the CH$_{2}$CC(O)CCHCHC adsorbate on Ir(111) was studied in rev-vdW-DF2, where its shortest C-Ir distance (adsorbate C, surface Ir) equals 1.98 Å, its longest carbon-carbon bond length in the adsorbate equals 1.51 Å and its internal C-O bond length of the adsorbate equals 1.22 Å.